Formula  Space group  System  Method  Remark  Formation energy [eV]
monoclinic Pd6AuSb2  No. 12  neutral missing Au atom, 36-atom cell, from the pure elements  DFT-HSE06  doubtful: it includes the strain energy of another functional's geometry  -0.04
rhombohedral Ba2Pd6SnP  No. 166  neutral missing Pd atom, 30-atom cell, from the pure elements  DFT-PBEsol  -  1.14
Sc3C2Sb  P63/mmc  neutral Sb-on-Sc antisite (3-fold site), 36-atom cell, from the pure elements  DFT-PBEsol  -  2.18
orthorhombic CsNa2H3  No. 71  neutral missing H atom (4-fold site), 30-atom cell, from the pure elements  DFT-HSE06  doubtful: it includes the strain energy of another functional's geometry  1.00
CsNaTlBi  R3m  neutral Tl interstitial, 32-atom cell, from the pure elements  DFT-r2SCAN  -  0.90
hexagonal HfTi3C2  No. 194  neutral N interstitial, 48-atom cell, from the pure elements  vdW-DF3-opt1  doubtful: it includes the strain energy of another functional's geometry  -4.16
rhombohedral KTe3O6F  No. 148  neutral native O interstitial, 44-atom cell, from the pure elements  r2SCAN+D4  doubtful: it includes the strain energy of another functional's geometry  0.19
hexagonal La2PdCuGe2  No. 187  neutral missing Cu atom, 24-atom cell, from the pure elements  DFT-HSE06  doubtful: it includes the strain energy of another functional's geometry  1.24
rhombohedral PtAgBi2O6  No. 146  neutral B interstitial, 30-atom cell, from the pure elements  DFT (LDA)  doubtful: it includes the strain energy of another functional's geometry  -4.02
orthorhombic Pd8AuSn2  No. 71  neutral Pd on the Sn site, 33-atom cell, from the pure elements  rMS-RPBEl  doubtful: it includes the strain energy of another functional's geometry  2.74
cubic MgYHgTl  No. 216  neutral Tl on the Y site, 32-atom cell, from the pure elements  MACE-MPA-0+D3(BJ) (machine-learned potential)  -  1.74
CsP2H3O6  P-1  neutral O vacancy (site 2 of 6), 24-atom cell, from the pure elements  DFT-PBEsol  -  3.76